{"compound": "LuCrSe3", "space_group": "R3c, no. 161", "method": "r²SCAN+rVV10", "conduction-band-edge exchange splitting ΔEex [eV]": 1.37}
{"compound": "Mg4Fe3O7", "space_group": "R3, no. 146", "method": "r²SCAN+rVV10", "conduction-band-edge exchange splitting ΔEex [eV]": 0.00}
{"compound": "Rb2FeI4", "space_group": "P2_1, no. 4", "method": "DFT-r2SCAN", "conduction-band-edge exchange splitting ΔEex [eV]": 0.00}
{"compound": "LiFeO2", "space_group": "Fd-3m, no. 227", "method": "r²SCAN+U", "conduction-band-edge exchange splitting ΔEex [eV]": 3.77}
{"compound": "VSbO4", "space_group": "I4_1md, no. 109", "method": "r²SCAN+rVV10", "conduction-band-edge exchange splitting ΔEex [eV]": 0.25}
{"compound": "Cs2MnCrO4", "space_group": "I-4, no. 82", "method": "DFT-PBE", "conduction-band-edge exchange splitting ΔEex [eV]": 0.83}
{"compound": "Cr(SeO3)2", "space_group": "P2_1/c, no. 14", "method": "r²SCAN+rVV10", "conduction-band-edge exchange splitting ΔEex [eV]": 1.76}
{"compound": "ilmenite-type NiMnO3", "method": "DFT-r2SCAN", "conduction-band-edge exchange splitting ΔEex [eV]": 0.23}